{"formula": "a-SiO2 (4.1 OH/nm²)", "case": "reaction O-H* + RuO4 → O-RuO3(OH)* at a full inhibitor layer of acetic acid (bound by AcOH + OH* → C2H3O2* + H2O; 3.4 per nm²), 1.45 nm² cell, gas at 10 Pa", "xc": "transition-state theory on HSE06-D3(BJ)//r2SCAN+rVV10", "remark": "not checked against measurements; its electronic state is in doubt; one patch of a glass that a learned potential made; the product can fall back, so it assumes a further step that takes 1 s; the slab has a lower form; with estimated vibrations", "lg(r_net / s⁻¹) per site, competing pathways excluded, T = 150 °C": -29.7, "lg(r_net / s⁻¹) per site, competing pathways excluded, T = 250 °C": -26.4, "lg(r_net / s⁻¹) per site, competing pathways excluded, T = 350 °C": -24.1}
{"formula": "NH2/NH-terminated amorphous Si3N4 (4.3 NH2/nm², 4.3 NH/nm²)", "case": "reaction N-H* + SiH2(NEt2)2 → N-SiH2(NEt2)* + HNEt2 (SiH2(NEt2)2 = bis(diethylamino)silane), 2.33 nm² cell, gas at 10 Pa", "xc": "transition-state theory on HSE06-D3(BJ)//r2SCAN+rVV10", "remark": "r2SCAN+rVV10 missed its lab check on sticking probabilities; its edge-sharing tetrahedra may be unusually reactive; one patch of a glass that a learned potential made; the slab has a lower form", "lg(r_net / s⁻¹) per site, competing pathways excluded, T = 150 °C": -7.3, "lg(r_net / s⁻¹) per site, competing pathways excluded, T = 250 °C": -6.5, "lg(r_net / s⁻¹) per site, competing pathways excluded, T = 350 °C": -6.0, "lg(r_net / s⁻¹) per site, competing pathways excluded, T = 450 °C": -5.6}